First-principles data

With r2SCAN+rVV10+SOC, we obtain for Zr_S in free-standing monolayer 2H-WS2 (remark: such values missed their lab check) a transition level above valence band (+1/0) of -0.06 eV, a transition level below conduction band (+1/0) of 1.77 eV and a transition level relative to the vacuum level (+1/0) of -5.79 eV.
With HISS, we obtain for an O vacancy near the interface of amorphous HfO2 on monolayer WSe2 (in a-HfO2, 4.6 Å from interface 1, site bonded to 4 Hf, E_F at the monolayer WSe2 VBM, referenced to molecular O2) (remark: one site in one model; a lower structure may be missing; not checked against measurements) a formation energy (charge +2) of 2.77 eV.
Calculations on the ligand transfer F* + BFCl2 → Cl* + BF2Cl, which hands Cl to a top Zn atom (originally bonded to 4 F and 1 O) on F-terminated wurtzite ZnO(10-10) with 11.9 F/nm² (surface area of 1.34 nm² per cell) with rev-vdW-DF2//r2SCAN+rVV10 (remark: not checked against measurements; the surface is metastable, as it has a lower form) yield an adsorption energy before reaction (negative if bound) of -0.86 eV, a reaction energy (from the separated reactants to the separated products) of -1.11 eV, a reaction energy (from the separated reactants to the adsorbed products, before desorption) of -1.83 eV and a desorption energy of the gaseous product of 0.72 eV.
Calculations on the gas-phase ligand exchange PtH(MeCp)(CH3)2 + BH3 → PtH2(MeCp)(CH3) + BH2CH3 with ωB97M-V//ωB97X-D3(BJ) (remark: not checked against measurements) yield a reaction enthalpy at 298 K of -78.9 kJ/mol, a Gibbs energy of reaction at 100 °C and 1 bar of -85.6 kJ/mol, a Gibbs energy of reaction at 200 °C and 1 bar of -87.6 kJ/mol, a Gibbs energy of reaction at 300 °C and 1 bar of -89.6 kJ/mol and a Gibbs energy of reaction at 400 °C and 1 bar of -91.7 kJ/mol.
Calculations on H in the Cu (fcc) Σ7 (111) twist grain boundary (interstitial impurity, 0.86 impurity atoms per nm²) with PBEsol + Landauer transport (remark: the same calculation in r2SCAN missed its lab check on pure metals' clean boundaries; the solute changed the boundary's structure; may not be converged) yield a specific resistance added to the clean boundary's of 0.003 fΩ m², a specific resistance of 0.109 fΩ m², a mean electron reflection probability of 10.8 % and a Landauer conductance per area of 0.9946 ×10¹⁵ S/m².
Calculations on a C atom (bonded to 3 H and C; 2.8 Å above the adsorbate-free surface's top heavy atom; one of 2 alike) of intact adsorbed Mo(NtBu)2(NMe2)2 on Ru(0001), with a quarter layer of O in hcp hollows (2×2) (coverage 0.57 per nm²) with r2SCAN ΔSCF on r2SCAN+rVV10 geometries (remark: not checked against measurements) yield a core-level C 1s binding-energy shift (relative to C bonded to 3 H and C in gaseous Mo(NtBu)2(NMe2)2, after adding the adsorbate-free surface's work function) of -0.20 eV, an initial-state part of the C 1s shift (relative to C bonded to 3 H and C in gaseous Mo(NtBu)2(NMe2)2, after adding the adsorbate-free surface's work function) of 1.34 eV and a final-state (screening) part of the C 1s shift (relative to C bonded to 3 H and C in gaseous Mo(NtBu)2(NMe2)2, after adding the adsorbate-free surface's work function) of -1.54 eV.
Calculations on gaseous Ti(CH2tBu)Cl3⁺ (doublet, cation of: trichloro(neopentyl)titanium) with ωB97X-D3(BJ) (remark: the ion is at best metastable) yield a Hirshfeld charge on the Ti atom of 0.50 e, a Hirshfeld charge on the neopentyl ligand of 0.54 e, a Hirshfeld charge on each Cl atom of -0.01 e, a Hirshfeld spin population on the Ti atom of 0.30, a Hirshfeld spin population on the neopentyl ligand of 0.72 and a Hirshfeld spin population on each Cl atom of -0.01.
Calculations on the cleavage of the Ge–O bond in Ge(OH)3-OH by aqueous HF (microsolvated by 3 extra waters, 1 mol/L etchant, associative route) with ωB97M-V/SMD//B3LYP-D4 (remark: this method missed its lab check) yield an electronic energy of the product complex relative to the separated reactants of -46.1 kJ/mol.
Calculations on Ir(acac)3 adsorbed on Ir(100) (acac: acetylacetonate) with optB88-vdW//rev-vdW-DF2 (remark: the same calculation in rev-vdW-DF2 missed its lab check on binding energies) yield a harmonic free energy of adsorption at 10 Pa (200 °C) of -1.37 eV, a harmonic free energy of adsorption at 10 Pa (300 °C) of -0.99 eV and a harmonic free energy of adsorption at 10 Pa (400 °C) of -0.61 eV.
Calculations on GaInSe2Te in a single α-In2Se3-type layer with bottom-up stacking Se, Ga, Te, In, Se (polar form: 4-fold metal down, uniform switching, fixed cell, starting 4-fold down and 6-fold up, s = path length over all atoms) with r2SCAN+rVV10 (remark: not checked against measurements; rough, as the gap is nearly or fully closed) yield a height of the middle anion above the metals' mean at s = 4.59 Å of -0.49 Å.
With PBEsol on HSE06 geometries, we obtain for F on O's site next to Nb on Hf's site in monoclinic HfO2 (P21/c) (charge +1, spin 1/2, on the O site with 3 Hf at a mean 2.08 Å, about C1 symmetry, nucleus: Nb with 6 O at 1.99 to 2.21 Å and 1 F at 2.22 Å, part of the defect and with the most spin) a net spin on the atom (in its Voronoi cell) of 0.722 electrons.
Calculations on the reaction La-O + H2S → La-SH + H-O of one molecule with one La-O bond in amorphous La2Si2O7 (at one 2.41 Å bond picked for a low transition state, with the attacked La bonded to 7 O, and the leaving O to 1 Si and 2 La at angles of 97° and 121° to the bond) with PBE0-D3(BJ) on r2SCAN+rVV10 geometries (remark: barely checked against measurements; a learned potential made the glass; other bonds change too; probably about 0.2 eV too low, to judge by coupled cluster on molecules; the search is unsure in glasses with a metal; the attacked bond doesn't fully break) yield a transition-state energy (relative to the free gas and the empty glass) of -0.51 eV.
With r2SCAN, we obtain for the hydrogen interstitial in zinc-blende CdTe (F-43m) (in the q = -1 charge state) a Bader charge of Cd (mean over 2 atoms 2.0 Å from the defect's centre) of 0.66 e, a Bader charge of Cd (mean over 2 atoms 3.0 Å from the defect's centre) of 0.62 e, a Bader charge of Te (one atom 3.3 Å from the defect's centre) of -0.63 e, a Bader charge of Te (mean over 4 atoms 3.4 Å from the defect's centre) of -0.59 e, a Bader charge of Te (one atom 3.5 Å from the defect's centre) of -0.59 e and a Bader charge of Te (mean over 2 atoms 5.3 Å from the defect's centre) of -0.58 e.
Calculations on hafnium replacing aluminum in Al4Sb3As (P-43m) (atomically ordered alloy) with HSE06 (remark: a further charge may be stable; this method missed its lab check) yield a highest stable charge of 1 e and a lowest stable charge of 0.00 e.
With HSE06-D3(BJ)//r2SCAN+rVV10, we obtain for the reaction N-H* + N-Hf(NH2)3* → (N)2Hf(NH2)2* + NH3 (condensation; following N-H* + HfCl4 → N-HfCl3* + HCl and then N-HfCl3* + NH3 → N-HfCl2(NH2)* + HCl and then N-HfCl2(NH2)* + NH3 → N-HfCl(NH2)2* + HCl and then N-HfCl(NH2)2* + NH3 → N-Hf(NH2)3* + HCl; the grafted Hf is bonded to one NH and one NH2 of the surface) on AlN(10-10) with adsorbed NH2 (one per top Al) and H (one per top N) (A = 0.93 nm² per surface cell) (remark: not checked against measurements; the path ends above the lowest product, and the step's own rise may be far lower) an overall barrier (largest rise from any state to a later one, desorption included) of 1.45 eV.
With HSE06, we obtain for chromium replacing aluminum in corundum (Al2O3) (charge +2, spin 1/2, about C1 symmetry, nucleus: O with 1 Cr at 1.82 Å and 3 Al at 1.92 to 2.07 Å, 1.82 Å from the atom with the most spin) an isotropic ¹⁷O hyperfine coupling a of -0.36 MHz, an axial ¹⁷O hyperfine coupling b (A∥ = a + 2b) of -11.4 MHz, a net spin on the atom (in its Voronoi cell) of 0.027 electrons and a net p spin on the atom (in its PAW sphere) of 0.014 electrons.